DFT results

formula & symmetry & functional & remark & formation energy [eV/atom] \\
\hline
monoclinic ordered TiSe2.5S0.5 & Pm, #6 & r2SCAN+D3(BJ) & - & -1.0 \\
tetragonal YRuZn2 & I4/mmm, #139 & DFT-LDA & doubtful: it includes the strain energy of another functional's geometry & -0.3 \\
cubic SrLaAgIn & F-43m, #216 & HSE & doubtful: it includes the strain energy of another functional's geometry & -0.4 \\
monoclinic Zr2TiTe6 & C2/m, #12 & PET-MAD-S 1.6 (machine-learned potential) & doubtful: it includes the strain energy of another functional's geometry & -1.0 \\
orthorhombic TaNb2WTe8 & Imm2, #44 & PET-OMat-S (machine-learned potential) & doubtful: it includes the strain energy of another functional's geometry & -0.3 \\
orthorhombic Ti5Pt5Ge2Si3 & Imm2, #44 & r²SCAN & - & -1.0 \\
trigonal RuCoAg2 & P-3m1, #164 & MS-PBEl & doubtful: it includes the strain energy of another functional's geometry & 0.4 \\
orthorhombic SrCaSe2S2 & Pnc2, #30 & SevenNet-l3i5 (machine-learned potential) & - & -1.3 \\
BaSr3Sn2O8 & Cm & r²SCAN & - & -2.7 \\
monoclinic MnPtRhPd6 & Cm, #8 & DFT-LDA & not the ground state; doubtful: it includes the strain energy of another functional's geometry & 0.0 \\
Rb3KNa2Li2Te4 & Fmm2 & PET-OMat-S (machine-learned potential) & - & -1.0 \\
La6Co2Pd & P-31m & HSE & doubtful: it includes the strain energy of another functional's geometry & -0.1 \\